{"compound": "CaRhO6Br", "space_group": "P312, no. 149", "system": "under biaxial strain of -1.2% in the (0001) plane", "method": "PBEsol", "mean atomic volume [Å^3/atom]": 12.3}
{"compound": "Cu2Co2In3Sn", "space_group": "Pmm2, no. 25", "method": "MACE-MPA-0 (machine-learned potential)", "E_f [eV atom⁻¹]": 0.10}
{"compound": "Bi2SnO5", "space_group": "Cmc21, no. 36", "method": "LDA", "computed Eg [eV]": 1.64}
{"compound": "Ta3NbO6", "space_group": "P-1, no. 2", "method": "PET-OMAD-S (machine-learned potential)", "mean atomic volume [Å^3/atom]": 13.3}
{"compound": "K2CAs2", "space_group": "I4/mmm, no. 139", "method": "WC", "mean atomic volume [Å^3/atom]": 40.6}
{"compound": "Sc4ZrFe5", "space_group": "P4/mmm, no. 123", "system": "pressurized to 6 GPa", "method": "N12", "net magnetic moment μ [Bohr magnetons per atom]": 0.21}
{"compound": "D03 Mn3Si", "system": "+1% (001) biaxial strain, out-of-plane dimension fixed", "method": "MVS", "electronic DOS in a window of about ±0.2 eV centered on the Fermi energy [states/eV per atom]": 0.670, "Fermi-surface average of vF [10⁵ m/s]": 2.012, "spin polarization near the Fermi level [%]": 53.49, "largest local magnetic moment (spin contribution) [μ_B]": 2.710, "measured": "unstrained Mn3Si (D0_3, Fm-3m): ordered moment = 0.19 μB (for Mn, 4.2 K, B/D sites)"}
{"compound": "KErO2", "space_group": "R-3m, no. 166", "system": "[0001] axis strained uniaxially by +1.6%", "method": "vdW-DF2", "net magnetic moment μ [Bohr magnetons per atom]": 0.75}
{"compound": "CdSnP2", "space_group": "P-4m2", "method": "PBEsol", "isotropic shear modulus μ (Hill approximation) [GPa]": 29.19, "modulus of elasticity (Hill average) [GPa]": 76.17, "C11 [GPa]": 109.2, "C12 [GPa]": 31.89, "C13 [GPa]": 52.26, "C33 [GPa]": 93.51}
{"compound": "In3P2Sb", "space_group": "P31m, no. 157", "system": "using the In3As2Sb cell parameters", "method": "r²SCAN", "average nearest-neighbor distance [Å]": 2.657, "avg. NN distance at the P site (4 neighbors) [Å]": 2.649}
{"compound": "GaS", "space_group": "R-3m, no. 166", "system": "under biaxial strain of +1% in the (10-10) plane", "method": "HSE06+D3", "CBM effective mass [m₀]": 0.53}
{"compound": "Rh5PtNi4", "space_group": "P3m1, no. 156", "system": "[0001] axis strained uniaxially by -1.2%", "method": "SevenNet-0 (machine-learned potential)", "elastic strain energy [meV per atom]": 1.476, "uniaxial stress (tension positive) [GPa]": -2.951}
{"compound": "InAs", "space_group": "P-6m2, no. 187", "method": "RPA@r2SCAN", "E_f [eV atom⁻¹]": 0.28, "measured": "InAs (F-43m): formation enthalpy = -58.6 kJ/mol (298 K)"}
{"compound": "Mo3Cr5", "space_group": "P4/mmm", "method": "LDA", "mean atomic volume [Å^3/atom]": 12.5}
{"compound": "Sn2Si5C6Ge", "space_group": "R3m, no. 160", "system": "pressurized to 2.5 GPa", "method": "GFN1-xTB (tight binding)", "electronic DOS in a window of about ±0.4 eV centered on the Fermi energy [states/eV per atom]": 0.074}
{"compound": "Ag12CuAu", "space_group": "Cmmm, no. 65", "system": "[100] axis strained uniaxially by +0.5%", "method": "r²SCAN", "lattice constant a [Å]": 4.090, "unit-cell parameter b [Å]": 28.50, "unit cell dimension c [Å]": 4.070, "mass per unit volume [g cm⁻³]": 10.89, "average nearest-neighbor distance [Å]": 2.857, "shortest Au–neighbor distance in the first coordination shell [Å]": 2.821}
{"compound": "La2MnCo3P4", "space_group": "P-4m2", "method": "r²SCAN", "C33 [GPa]": 188.9, "C44 [GPa]": 109.9, "Poisson's ratio (Voigt–Reuss–Hill average)": 0.248, "isotropic aggregate VP [km/s]": 6.079, "vt (polycrystal) [km/s]": 3.517, "ΘD (elastic) [K]": 470.6}
{"compound": "CSe2", "space_group": "P42/mnm", "method": "TASK", "remark": "doubtful", "CBM effective mass [m₀]": 1.49}
{"compound": "MnNi3Co", "space_group": "I4mm, no. 107", "method": "r²SCAN", "average nearest-neighbor distance [Å]": 2.431, "lattice constant a [Å]": 2.931, "unit cell dimension c [Å]": 13.27, "avg. NN distance at the Ni site (8 neighbors) [Å]": 2.461}
{"compound": "Al", "space_group": "P6/mmm, no. 191", "method": "LDA", "electronic DOS in a window of about ±0.2 eV centered on the Fermi energy [states/eV per atom]": 0.503}
{"compound": "C5P4", "space_group": "R3c", "method": "r2SCAN+D3(BJ)", "E_f [eV atom⁻¹]": 1.15}
{"compound": "CdZr3O", "space_group": "Cmcm", "method": "PBEsol", "electronic DOS in a window of about ±0.2 eV centered on the Fermi energy [states/eV per atom]": 0.689, "isotropic shear modulus μ (Hill approximation) [GPa]": 64.26, "modulus of elasticity (Hill average) [GPa]": 166.1, "Poisson's ratio (Voigt–Reuss–Hill average)": 0.292, "isotropic aggregate VP [km/s]": 5.388, "vt (polycrystal) [km/s]": 2.920}
{"compound": "ScYSe3", "space_group": "P21/m, no. 11", "method": "HSE06", "remark": "without LO-TO splitting", "top zone-centre optical mode [cm-1]": 298}
{"compound": "C4H8N10O8", "space_group": "P-1, no. 2", "system": "pressurized to 1.5 GPa", "method": "HSEsol", "remark": "doubtful", "CBM effective mass [m₀]": 3.88}